Calculated properties

| crystal | space group | system | method | remark | result |
|---|---|---|---|---|---|
| β-Si3N4 | P63/m | interstitial Rh, charge 0, spin 1/2, about C1 symmetry | PBEsol on HSE06 geometries | - | net spin on all the N atoms 0.19 electrons; net spin on all the Rh atoms 0.81 electrons; net spin on all the Si atoms 0.00 electrons |
| 4H-SiC | P63mc | P on Si's site next to a vacancy of Si, on the hexagonal site of Si and the quasi-cubic site of Si, net spin 2 μB at charge +1 and 3 μB at charge 0, in a metastable form at charge +1 | HSE06 | the same atoms are lower as another defect; may be a broken-symmetry spin state; the spin is unsure; such values missed their lab check | relaxation energy (charge +1, from the geometry of charge 0) 0.27 eV; Huang Rhys factor (charge +1, from the geometry of charge 0) 4.2; effective phonon energy (charge +1, along the +1/0 configuration coordinate) 54 meV; relaxation energy (charge 0, from the geometry of charge +1) 0.26 eV; Huang Rhys factor (charge 0, from the geometry of charge +1) 4.1; effective phonon energy (charge 0, along the +1/0 configuration coordinate) 51 meV |
| TiAl | P4/mmm | L10 structure, in shear on (111) along [1-10], other stresses relaxed | r2SCAN | run without spin, though a magnetic state lies lower at the highest stress | strain energy (at 21% shear strain) 109.9 meV/atom; strain energy (at 22.8% shear strain) 125.2 meV/atom; strain energy (at 24.5% shear strain) 140.0 meV/atom |
| amorphous In-Ga-O with In:Ga = 3:1 | - | Ga atom (bonded to 5 O; to 4 O without the defect; 3.78 Å from the defect) at an O vacancy holding one H (charge +1; as H on metal; the missing O was bonded to 3 In and 1 Ga; nearest metals In at 2.0 Å, In at 2.4 Å, Ga at 2.5 Å, In at 2.6 Å and In at 2.8 Å) | r2SCAN | such values missed their lab check; a learned potential made the glass; includes a lasting rearrangement of the glass | quadrupole coupling C_Q of ⁷¹Ga 20.9 MHz; field-gradient asymmetry η 0.53 |
| amorphous multicomponent oxide with In, Ga and Zn cations in a mole ratio of 1:3:2 | - | Ga atom (bonded to 4 O; 3.80 Å from the defect) at an O vacancy with one H 3.9 Å away (charge -1; as H on metal; the missing O was bonded to 1 Ga and 3 Zn; the metals nearest to the vacant site are Ga at 1.6 Å, Zn at 1.6 Å, Ga at 2.0 Å, Ga at 3.2 Å and Ga at 3.3 Å) | LAK on r2SCAN geometries | such values missed their lab check; a learned potential made the glass; it may ionize in a larger cell; metals trap two of the electrons, and in HSE06 such forms are almost never as stable as charge +1; the sign means little, as η is near 1 | quadrupole coupling C_Q of ⁷¹Ga -17.4 MHz |
| RuAl | Pm-3m | Hf on Ru's site | optB86b-vdW on r2SCAN geometries | not checked against measurements | solution energy (against bulk Hf and bulk Ru) 0.31 eV |
| monoclinic hafnium dioxide | No. 14 | Hf monovacancy next to a H interstitial, total spin moment of 0 μB in the -1 charge state and 1 μB in the -2 charge state, with a metastable structure in the -2 charge state | DD-r2SCAN | one charge is never the lowest (negative U); one vibration describes it poorly; such values missed their lab check | effective phonon energy (charge -1, along the -1/-2 configuration coordinate) 89 meV; Huang Rhys factor (charge -2, from the geometry of charge -1) 130; effective phonon energy (charge -2, along the -1/-2 configuration coordinate) 33 meV |
| outward diffusion of H at the Mo(111) surface | - | the most weakly bound atom of an adsorbed layer of 9.7 H atoms/nm² (5 per cell), with the others left on the surface, from its most stable site up to 2.15 Å deep to that on the surface, no tunneling | BEEF-vdW + harmonic transition-state theory on rescaled rev-vdW-DF2 geometries and vibrations | not checked against measurements | log10 of the rate constant in s⁻¹ (200 °C) 10.8; log10 of the rate constant in s⁻¹ (300 °C) 11.2; log10 of the rate constant in s⁻¹ (400 °C) 11.5 |
| amorphous In-Zn-O with In:Zn = 1:2 | - | O atom (bonded to 1 In and 3 Zn; 3.18 Å from the defect) at an O vacancy holding two H (charge 0; as two H on metals; the missing O was bonded to 2 In and 2 Zn; nearest metals Zn at 1.9 Å, In at 2.4 Å, Zn at 2.6 Å, In at 2.8 Å and Zn at 3.0 Å) | r2SCAN | not checked against measurements; a learned potential made the glass; with the core hole its sign may differ | initial-state O 1s binding-energy shift (relative to its element's mean in the defect-free film) -0.09 eV; initial-state O 1s binding-energy shift (relative to the same atom without the defect) -0.10 eV |
| •Ge≡Ge3 defect near the GeO$_{2}$/Ge(001) interface | - | 0.9 Å into the Ge from interface 1, total charge 0, reaction: among the atoms of Ge• + NH3, a step that breaks Ge-Ge and N-H and forms Ge-H and Ge-N | HISS + transition-state theory with a kT/h prefactor | one path at one site in one model; a more direct path may be much lower; an end point may not be fully relaxed; may include a change elsewhere in the stack; more than one step, with one saddle converged; not checked against measurements | log10 of the zero-point-corrected forward rate per second (at 125 °C) -13.1; log10 of the zero-point-corrected forward rate per second (at 400 °C) -2.3 |
| aqueous-phase deprotonation reaction [Co(C$_{2}$H$_{4}$NO$_{2}$)(H$_{2}$O)$_{4}$]²⁺ → [Co(C$_{2}$H$_{4}$NO$_{2}$)(OH)(H$_{2}$O)$_{3}$]⁺ + H⁺ | - | ligand, in any protonation state: glycinate | PBE0-D3(BJ)/SMD//B3LYP-D4 with no outer waters and a literature proton hydration energy | the same calculation in ωB97M-V/SMD missed its lab check; the method's mean absolute error on like measurements is 4.1 log units | pKa at 25 °C 1.1 |
| [La(HO$_{2}$)$_{2}$(OH)(H$_{2}$O)$_{3}$] in water | - | roughly dodecahedral, singlet, ligand bound by 2 O and 2 OH, protonated at coordinated O ×2; ligand, in any protonation state: peroxide | ωB97M-V/SMD//B3LYP-D4 with no outer waters | - | HOMO energy -9.288 eV; LUMO energy (may be a diffuse state) 0.502 eV; continuum solvation energy -260.0 kJ/mol; dipole moment 13.42 D |
| cubic gallium(III) phosphide | No. 216 | Sb_Ga at the (111) CTB, rotation-type twin, net charge 0, vs. the equivalent bulk site | PBEsol on rescaled r2SCAN geometries (VASP) | not checked against measurements | site energy (1.2 Å from the fault's middle towards the anion face, in hexagonal stacking) -0.062 eV; site energy (2.0 Å from the fault's middle towards the cation face, in cubic stacking) -0.204 eV |
| triclinic ordered GeSe$_{0.25}$S$_{0.75}$ | No. 2 | Rh incorporated on the Ge sublattice, ordered alloy, Wyckoff position 2i with 2 S and 1 Se neighbors at an average distance of 2.48 Å | r2SCAN+rVV10 | a lower state may be missing; the spin is unsure | unpaired electrons (charge +1) 0.0; unpaired electrons (charge 0) 1; unpaired electrons (charge -3) 0.0; local moment on the Rh atom (charge 0, in its PAW sphere) 0.54 μB |
| elementary step SiH$_{3}$N(CH$_{3}$)$_{2}$* → N(CH$_{3}$)$_{2}$* + SiH$_{3}$* on the Si-terminated tetragonal WSi$_{2}$(112) slab bearing 9.6 CO species per nm² | - | surface cell area 1.24 nm² | optB88-vdW//rev-vdW-DF2 | the same calculation in rev-vdW-DF2 missed its lab check on clean surfaces' barriers; the surface itself rearranges; the layer rearranges into a lower form than its reference; an adsorbed state may be short-lived; the layer has a lower arrangement that the search missed; counts from the reactant's rearranged layer; the top may be too high, as its layer is in a higher form than the reactant's; the search may have missed a lower arrangement of the layer; may include a further rebuilding of the surface; the layer is metastable | activation barrier from the adsorbed reactant 1.15 eV |
| amorphous multicomponent oxide with In, Ga and Zn cations in a mole ratio of 5:1:6 | - | O atom (bonded to 3 In and 1 Zn at 2.12 to 2.20 Å), non-defective cell, melt-quench realization 5 | HSE06 on r2SCAN geometries | such values missed their lab check; a learned potential made the glass | quadrupole coupling C_Q of ¹⁷O 4.30 MHz |
| wurtzite GaN with Zn on 12.5% of the cation sites and Ge on 12.5% of the cation sites | - | stress-free, one quasi-random Ga36Zn6Ge6N48 cell | LDA | the same calculation in HSE06 missed its lab check | calculated band gap (counting any defect levels) 1.07 eV |
| heavily molybdenum-doped ZnO (P63mc, 6.25% of the zinc replaced, 2.6×10²¹ dopant atoms/cm³) | - | neutral dopants in periodic images, cell of undoped host at r2SCAN, C$_{s}$, no SOC | HSE06 on r2SCAN geometries | not checked against measurements; another form is close in energy, and other methods may prefer it | calculated mean energy of the second-lowest majority-spin Mo d level in the gap (above the valence band edge) 2.42 eV; calculated bottom of the second-lowest majority-spin Mo d level in the gap (above the valence band edge) 2.03 eV; calculated top of the second-lowest majority-spin Mo d level in the gap (above the valence band edge) 2.75 eV; filling of the second-lowest majority-spin Mo d level in the gap 100 %; share on Mo of the second-lowest majority-spin Mo d level in the gap 66 % |
| polar orthorhombic (Pca21) HfO2 with Sc on 12.5% of the cation sites and compensating vacancies on 3.12% of the O sites | - | clamped to the polar phase's (111) plane at -2% biaxial strain, in its own lowest orientation, one quasi-random Hf28Sc4O62 cell | r2SCAN | not checked against measurements | calculated band gap (counting any defect levels) 4.46 eV |
| isolated slab with 6 metal-atom layers built from bulk ferroelectric Pca21 ZrO$_{2}$ in the (001) orientation | - | polar axis [001], 1×2 slab with 2 OH⁻ added to the positively poled face and 2 H⁺ to the negatively poled face, 2 Zr replaced by In and 1 O removed per 53 Å² cell, In in the outermost cation layer of the negatively poled face | r2SCAN+rVV10 | not checked against measurements | mean effective coordination number of In 4.9; mean bond length of In 2.117 Å; mean Bader charge of In 1.92 e; shortest distance from In to In 3.72 Å; shortest distance from In to O vacancy 2.21 Å; mean change in the bond vectors far from the dopants 0.01 Å |
| (110)Si/SiO$_{2}$ structure | - | O atom (bonded to 2 Si at 1.61 to 1.62 Å with an angle of 138°; 2.2 Å from the defect's centre; 1.8 Å into the amorphous SiO2 from the interface) at a Si dangling bond (backed by two O and one Si) with added Cl (charge 0; 1.8 Å into the amorphous SiO2 from the interface) in a stack | HSE06 ΔSCF | atoms' shifts narrowly missed their lab check; one small model of the interface | core-level O 1s binding-energy shift (relative to the mean line inside the amorphous SiO2 without the defect) -0.44 eV |
| hydroxylated α-Al$_{2}$O$_{3}$(0001) (15.3 bridging OH nm⁻²) | - | reaction O-H* + YCp3 → O-Y(C5H5)2* + CpH (first ligand exchange), 1.37 nm² supercell | HSE06-D3(BJ)//r2SCAN+rVV10 | r2SCAN+rVV10 missed its lab check on barriers | activation barrier (from the adsorbed state) 1.09 eV; transition-state energy (relative to the separated reactants) -0.13 eV; reverse barrier (from the adsorbed products) 1.26 eV; overall barrier (largest rise from any state to a later one, desorption included) 1.09 eV |
| nickel at the Σ13 (431)[$\bar{1}$11] symmetric tilt boundary of face-centered cubic Cu | - | on the most open Cu site of the GB, 1 solute/0.98 nm² | r2SCAN | this method missed its lab check | segregation energy from a substitutional site in bulk Cu (negative if bound) 0.20 eV |
| tetragonal ordered In$_{0.5}$Al$_{0.5}$P | No. 115 | Gd incorporated on the Al sublattice, optimal growth conditions for doping, Gd at -3.63 eV and Al at -1.43 eV on a chemical-potential scale where the pure elements are 0 | r2SCAN with HSE06 band edges | not converged with the cell's size; the guest's 4f shell is frozen; not checked against measurements | formation energy with Fermi level at valence band top (charge 0) 1.82 eV; formation energy with Fermi level in mid gap 1.82 eV |